1. ZrSi2(021) slab with one As atom substituted at the Zr site 1.1 Å below its Si-terminated surface, lattice constants c < a < b, As shifts off the site in the relaxed structure: BEEF-vdW on rescaled rev-vdW-DF2 geometries (remark: the same calculation in rev-vdW-DF2 missed its lab check on pure metals; metastable, as a structure with a displaced host atom lies lower; reference state: metastable, as a structure with a displaced host atom lies lower) energy of segregation from the corresponding site 4.6 Å deep to this site (negative if favorable) -0.95 eV
2. Cu in place of one N atom in the top plane of the TiN(100) surface, Cu relaxes off the site: rev-vdW-DF2 (remark: this method missed its lab check on pure metals; reference state: run without spin, though it may be magnetic) energy of segregation from the corresponding site 4.3 Å deep to this site (negative if favorable) -2.79 eV
3. Au (Fm-3m, #225), Si solute atom at an Au lattice site, coherent TB on (111),: r²SCAN (VASP) (remark: not checked against measurements) E_seg at the site nearest the fault plane, negative for binding -0.022 eV
4. Nb (Im-3m, #229), Co solute atom at an Nb lattice site, coherent TB on (112),, after a lateral shift from the ideal structure: DFT-r2SCAN (remark: not checked against measurements) E_seg at the site nearest the fault plane, negative for binding 0.071 eV, ΔE_seg (most favorable site near the fault, negative = segregation favored) 0.018 eV